Calculated properties

## tetragonal Zr2RuPt3Si4 (space group P-4m2), neutral Vac_Pt (5-fold site), 30-atom supercell
r²SCAN results
DOS within ~0.4 eV of EF: 0.309 states/eV per atom

## 2H β-GaSe, Ag_Se, 1 in every 16 substituted
DFT-LDA results
remark: doubtful
net spin magnetisation per cell: 0.432 μ_B
highest spin magnetic moment among all atomic sites: 0.042 μ_B